Pd on Pd(100) at −2% strain, at 505 K and 0.5 ML/s by PBE → terrace diffusion barrier E_d 0.703 eV
Ag on Ag(100) at +2% strain, at 220 K and 0.001 ML/s by PBE → terrace diffusion barrier E_d 0.469 eV, total barrier for downward step crossing 0.453 eV
Pd/Rh(100) (T = 440 K, F = 0.5 ML/s) by VASP (PBE) → terrace diffusion barrier E_d 0.694 eV, log₁₀(N_isl/cm⁻²) 12.53, bare seed fraction at 1 ML 16.3 %, proportion of atoms entering the seed by place exchange 0.0 %
Ag/Pd(100) (ε = +2%, T = 260 K, F = 0.05 ML/s) by VASP (PBE) → terrace diffusion barrier E_d 0.507 eV, total barrier for downward step crossing 0.491 eV, log₁₀(N_isl/cm⁻²) 12.96, bare seed fraction at 1 ML 18.8 %, proportion of atoms entering the seed by place exchange 0.0 %
Cu on Pd(100) at −2% strain, at 340 K and 0.2 ML/s by PBE → terrace diffusion barrier E_d 0.634 eV, total barrier for downward step crossing 0.487 eV
Au/Pd(100) (T = 300 K, F = 0.02 ML/s) by PBE → terrace diffusion barrier E_d 0.594 eV, total barrier for downward step crossing 0.502 eV
Rh on Rh(100), at 440 K and 0.05 ML/s by VASP (PBE) → terrace diffusion barrier E_d 0.800 eV, total barrier for downward step crossing 1.03 eV, log₁₀(N_isl/cm⁻²) 12.93, bare seed fraction at 1 ML 30.0 %, proportion of atoms entering the seed by place exchange 0.0 %
Al/Al(100) (ε = −2%, T = 285 K, F = 0.5 ML/s) by PBE → terrace diffusion barrier E_d 0.508 eV, total barrier for downward step crossing 0.563 eV
Cu/Rh(100) (T = 400 K, F = 0.3 ML/s) by VASP (PBE) → terrace diffusion barrier E_d 0.561 eV, total barrier for downward step crossing 0.402 eV, log₁₀(N_isl/cm⁻²) 12.42, bare seed fraction at 1 ML 7.53 %, proportion of atoms entering the seed by place exchange 0.0 %